Q: What does r²SCAN+rVV10 give for a free-standing (001) film of 2 cation layers cut from tetragonal (P42/nmc) Hf0.5Zr0.5O2 (indexed on a 3.6 × 3.6 × 5.2 Å cell, Hf and Zr in alternate planes, with 2 H2O taken up on each face per 26 Å² cell) (remark: not checked against measurements; it may have no barrier to the lower form; sensitive to the arrangement of H; only metastable)?
A: The absolute electrostatic potential energy difference between the vacuum regions on either side of the slab is 0.50 eV.

Q: What does PBEsol on r²SCAN+rVV10 geometries give for a (110) slab in vacuum with 4 cation layers cleaved from bulk α-PbO2-type TiO2 (space group Pbcn) (2 adsorbed H2O per face per 35 Å² surface unit cell, indices based on a 4.5 × 5.5 × 4.9 Å unit cell) (remark: not checked against measurements; sensitive to the arrangement of H)?
A: The absolute electrostatic potential energy difference between the vacuum regions on either side of the slab is 0.01 eV.

Q: What does LDA on r²SCAN+rVV10 geometries give for a slab model of the antipolar orthorhombic Pbca ZrO2 (100) surface (free-standing, 7 cation layers) (indices defined for lattice constants 10.1, 5.3, 5.1 Å, nothing adsorbed) (remark: not checked against measurements)?
A: The absolute electrostatic potential energy difference between the vacuum regions on either side of the slab is 0.18 eV.